Computed values

Crystal	Case	Functional	Remark	Ground-state intrinsic atomic orbital (IAO) charge on the germanium atom [e]
GeO2/Ge(001) system with nitrogen incorporation	Ge atom (bonded to 1 F at 1.75 Å and 3 Ge at 2.40 to 2.44 Å; bonded to the added F; 1.1 Å into the Ge from the interface) at a Ge dangling bond (backed by three Ge) with added F (charge 0; 0.7 Å into the Ge from the interface) in a stack	HSE	one small model of the interface	0.49